crystal, case, functional, remark, "strongest-binding-site segregation energy, relative to the most stable site in bulk Cu (negative if bound) [eV]"
Zn at the Σ27 (115)[1-10] symmetric tilt grain boundary of fcc Cu, 1.0 solute atoms per nm², DFT (r2SCAN), this method missed its lab check; may depend on the cell's size, -0.10